Simulation summary

r2SCAN predicts that Sr2SiO4 [Pnma] has a volume of 16.0 Å³/atom. r2SCAN gives YIrSn [P-62m] a magnetic moment of 0.00 μB/atom. r²SCAN+rVV10 predicts that Ba2Pd4GaSn [P21/m] has a volume of 24.3 Å³/atom. r2SCAN predicts that Cs2NaYbBr6 [Fm-3m] has a density of 4.36 g/cm³, an energy above competing phases of -14 meV/atom and a cohesive energy of 3.24 eV/atom.